Simulation summary

Q: What does r²SCAN give for monoclinic La2GaAlO6 (lanthanum gallium aluminum oxide) (space group No. 12)?
A: The Bader partial charge averaged over La sites is 2.15 e, the Bader partial charge averaged over Ga sites is 2.01 e, the Bader partial charge averaged over Al sites is 2.59 e and the Bader partial charge averaged over O sites is -1.48 e.

Task: estimate the r²SCAN+rVV10 result for monoclinic Sr3SbP (space group No. 14).
Answer: Bader partial charge averaged over Sr sites 1.37 e, Bader partial charge averaged over Sb sites -2.05 e and Bader partial charge averaged over P sites -2.07 e

Task: estimate the r²SCAN+rVV10 result for orthorhombic CeSI (space group No. 61).
Answer: Bader partial charge averaged over Ce sites 1.89 e, Bader partial charge averaged over S sites -1.23 e and Bader partial charge averaged over I sites -0.67 e

Task: estimate the r²SCAN+U result for tetragonal CuMgFeF6 (copper magnesium iron fluoride) (space group No. 102).
Answer: Bader partial charge averaged over Cu sites 1.36 e, Bader partial charge averaged over Mg sites 1.80 e, Bader partial charge averaged over Fe sites 1.71 e and Bader partial charge averaged over F sites -0.81 e

Q: What does r²SCAN give for YScNi10 (space group Pmmm)?
A: The Bader partial charge averaged over Y sites is 1.74 e, the Bader partial charge averaged over Sc sites is 1.67 e and the Bader partial charge averaged over Ni sites is -0.34 e.

Task: estimate the r²SCAN+rVV10 result for YTeS (space group Immm).
Answer: Bader partial charge averaged over Y sites 1.96 e, Bader partial charge averaged over Te sites -0.63 e and Bader partial charge averaged over S sites -1.34 e

Q: What does r²SCAN give for monoclinic Ti2Cr4Zn3C3 (titanium chromium zinc carbide) (space group No. 15)?
A: The Bader partial charge averaged over Ti sites is 1.56 e, the Bader partial charge averaged over Cr sites is 0.90 e, the Bader partial charge averaged over Zn sites is -0.53 e and the Bader partial charge averaged over C sites is -1.71 e.

Task: estimate the r²SCAN+U result for orthorhombic MnVF5·2H2O (space group No. 74).
Answer: Bader partial charge averaged over Mn sites 1.67 e, Bader partial charge averaged over V sites 2.13 e, Bader partial charge averaged over O sites -1.26 e, Bader partial charge averaged over H sites 0.64 e and Bader partial charge averaged over F sites -0.77 e

Task: estimate the r²SCAN result for orthorhombic Y-Mg-Al compound YMgAl (space group No. 74).
Answer: Bader partial charge averaged over Y sites 1.31 e, Bader partial charge averaged over Mg sites 1.19 e and Bader partial charge averaged over Al sites -2.50 e

Task: estimate the r²SCAN result for orthorhombic Ca-La-Ag compound Ca5LaAg6 (space group No. 65).
Answer: Bader partial charge averaged over Ca sites 1.34 e, Bader partial charge averaged over La sites 1.29 e and Bader partial charge averaged over Ag sites -1.33 e

Task: estimate the r²SCAN result for InAm2NbO7 (space group Imma).
Answer: Bader partial charge averaged over In sites 1.99 e, Bader partial charge averaged over Am sites 2.10 e, Bader partial charge averaged over Nb sites 2.90 e and Bader partial charge averaged over O sites -1.30 e

Task: estimate the r²SCAN result for monoclinic Sc-Mg-Pt compound Sc2Mg3Pt4 (space group No. 12).
Answer: Bader partial charge averaged over Sc sites 1.64 e, Bader partial charge averaged over Mg sites 1.57 e and Bader partial charge averaged over Pt sites -1.99 e

Q: What does r²SCAN give for tetragonal Zr-Nb-Al compound ZrNbAl6 (space group No. 123)?
A: The Bader partial charge averaged over Zr sites is 0.81 e, the Bader partial charge averaged over Nb sites is -0.41 e and the Bader partial charge averaged over Al sites is -0.07 e.

Q: What does r²SCAN give for orthorhombic Ta-Nb-Ru compound TaNb5Ru6 (space group No. 65)?
A: The Bader partial charge averaged over Ta sites is 1.27 e, the Bader partial charge averaged over Nb sites is 1.12 e and the Bader partial charge averaged over Ru sites is -1.14 e.

Task: estimate the r²SCAN result for tetragonal Mo-Ir-Al compound MoIr3Al2 (space group No. 123).
Answer: Bader partial charge averaged over Mo sites 0.96 e, Bader partial charge averaged over Ir sites -1.84 e and Bader partial charge averaged over Al sites 2.29 e

Q: What does r²SCAN+rVV10 give for Bi3P (space group R3m)?
A: The Bader partial charge averaged over Bi sites is 0.23 e and the Bader partial charge averaged over P sites is -0.70 e.

Q: What does r²SCAN give for orthorhombic Ca-Ir-Ga compound Ca4IrGa3 (space group No. 25)?
A: The Bader partial charge averaged over Ca sites is 1.34 e, the Bader partial charge averaged over Ir sites is -2.01 e and the Bader partial charge averaged over Ga sites is -1.11 e.

Q: What does r²SCAN give for orthorhombic Ta-Nb-Ir compound Ta2NbIr (space group No. 40)?
A: The Bader partial charge averaged over Ta sites is 0.76 e, the Bader partial charge averaged over Nb sites is 0.79 e and the Bader partial charge averaged over Ir sites is -2.31 e.

Q: What does r²SCAN give for hexagonal Li-Zn-Sn compound Li3Zn2Sn4 (space group No. 194)?
A: The Bader partial charge averaged over Li sites is 0.88 e, the Bader partial charge averaged over Zn sites is -0.24 e and the Bader partial charge averaged over Sn sites is -0.54 e.

Q: What does r²SCAN give for monoclinic Mo6Fe11C5 (molybdenum iron carbide) (space group No. 12)?
A: The Bader partial charge averaged over Mo sites is 0.74 e, the Bader partial charge averaged over Fe sites is 0.26 e and the Bader partial charge averaged over C sites is -1.46 e.

Task: estimate the r²SCAN+rVV10 result for monoclinic C6H18F4O2P2Si (space group No. 14).
Answer: Bader partial charge averaged over H sites 0.09 e, Bader partial charge averaged over Si sites 3.40 e, Bader partial charge averaged over C sites -0.79 e, Bader partial charge averaged over P sites 3.22 e, Bader partial charge averaged over O sites -1.59 e and Bader partial charge averaged over F sites -0.88 e

Q: What does r²SCAN+rVV10 give for orthorhombic Ba3SnP4 (barium tin phosphide) (space group No. 62)?
A: The Bader partial charge averaged over Ba sites is 1.33 e, the Bader partial charge averaged over Sn sites is 0.79 e and the Bader partial charge averaged over P sites is -1.20 e.

Q: What does r²SCAN give for orthorhombic Ca2IrGe3 (calcium iridium germanide) (space group No. 69)?
A: The Bader partial charge averaged over Ca sites is 1.44 e, the Bader partial charge averaged over Ir sites is -1.41 e and the Bader partial charge averaged over Ge sites is -0.49 e.

Q: What does r²SCAN give for CaAlGe2 (space group P-3m1)?
A: The Bader partial charge averaged over Ca sites is 1.40 e, the Bader partial charge averaged over Al sites is 1.82 e and the Bader partial charge averaged over Ge sites is -1.61 e.